Formula  Symmetry  System  Theory  Remark  Substitution energy E_sub [eV]
AuMg4Sc5  P4/mmm  Al at the Mg position (8-fold site), on 1 of 16 sublattice sites  PBEsol  -  -1.04
PdPt2Si4  R-3m  Au at the Pt position, on 1 of 8 sublattice sites  PBEsol  -  1.71
trirutile O6Ta2V  -  Zr at the Ta position, on 1 of 8 sublattice sites  PBEsol  not the ground state  -2.02
orthorhombic CoSe2  Pnnm  Al at the Co position, on 1 of 8 sublattice sites  PBEsol  -  -0.08
CMgSc2Sn  P2/m  Cd at the Mg position, on 1 of 6 sublattice sites  LDA  doubtful: it includes the strain energy of another functional's geometry  0.95
stannite Cu2HgSiTe4  -  C at the Si position, on 1 of 4 sublattice sites  PBEsol  -  3.32
ordered MoS0.5Se0.5Te  P1  Sb at the Se position, on 1 of 6 sublattice sites  r²SCAN  doubtful: it includes the strain energy of another functional's geometry  2.01
ordered Hf0.25Ti0.75As0.5P0.5  P3m1  Se at the P position (next to 6 Ti), on 1 of 8 sublattice sites  vdW-DF-cx  doubtful: it includes the strain energy of another functional's geometry  0.46
B2MoNb  Amm2  Ta at the Nb position, on 1 of 7 sublattice sites  PBEsol  -  -0.02
BLaNi3Pd  P6/mmm  Co at the Ni position, on 1 of 18 sublattice sites  PBEsol  -  0.24
ScAlO3 perovskite  Pnma  S substituting for O (site 2 of 2), 1 in 24  PBEsol  doubtful: the cell isn't fully relaxed  5.52
Co3Al  Fm-3m  Fe substituting for Co (next to 4 Al and 4 Co), 1 in 24  r²SCAN  -  0.13
FeIr3  Pm-3m  Sn at the Ir position, on 1 of 24 sublattice sites  MACE-MPA-0 (machine-learned potential)  -  0.59
ordered Sn1.5Si2.5GeC3  P1  N at the C position (site 4 of 6), on 1 of 12 sublattice sites  r²SCAN  doubtful: it includes the strain energy of another functional's geometry  -0.60
AuCo2Sn4  R-3m  Cu at the Co position, on 1 of 8 sublattice sites  SevenNet-0 (machine-learned potential)  -  0.14
Hg5S6Zn  P3m1  Cd at the Hg position (site 2 of 5), on 1 of 20 sublattice sites  vdW-DF3-opt1  -  -0.98
S2Si  P21/c  In at the Si position, on 1 of 12 sublattice sites  rVV10  -  1.93
BaCd4Pt2  P42/mnm  Li at the Cd position, on 1 of 16 sublattice sites  HSE06  -  -0.04
CuInO4Si  Imma  Ga at the Si position, on 1 of 6 sublattice sites  HSE06  -  2.93
Pt2Si4TiW  P4/mmm  Ta at the Ti position, on 1 of 4 sublattice sites  PET-OMat-S (machine-learned potential)  -  0.74
Ti3Pd5  P4/mmm  In substituting for Ti (next to 10 Pd and 4 Ti), 1 in 12  SG4  doubtful: it includes the strain energy of another functional's geometry  0.67
Al8Ga2V  P-1  Zn at the Ga position, on 1 of 6 sublattice sites  PBEsol  -  0.06
In2S3  R-3c  Pt substituting for In, 1 in 12  LDA  doubtful: it includes the strain energy of another functional's geometry  1.30
Ba2Ga6IrRu  Fm-3m  Sn at the Ga position, on 1 of 24 sublattice sites  HSE06  doubtful: this method may have relaxed the cell to another structure than the given one  0.04
AgIn5S4Se4  P-42m  Zr at the In position (next to 2 S and 2 Se), on 1 of 10 sublattice sites  HSE06  doubtful: a missing or small moment may come from starting with too little spin, or none  -0.95
Nb5Te4  I4/m  Ge at the Nb position (12-fold site), on 1 of 15 sublattice sites  HSE06  doubtful: the cells may differ in a second way, such as a distortion that only some of them made, so their differences needn't come from the stated change  -0.30
Rh4NiSi2  R-3m  Al substituting for Si, 1 in 8  PBEsol  -  0.71
MgRhPdZn  F-43m  Ca substituting for Mg, 1 in 8  PBEsol  doubtful  0.95
Cs2MnSnTe4  P-1  Cu at the Mn position, on 1 of 4 sublattice sites  PET-OMat-S (machine-learned potential)  -  0.79
Ni3Si  Pm-3m  Be at the Ni position, on 1 of 24 sublattice sites  OFR2  doubtful: it includes the strain energy of another functional's geometry  -0.17
Al3CoMn2  P4/mmm  Sn at the Al position (12-fold site), on 1 of 12 sublattice sites  PBEsol  -  0.98
tetragonal scheelite BiVO4  I41/a  Zn substituting for Bi, 1 in 4  WC  doubtful: it includes the strain energy of another functional's geometry  2.42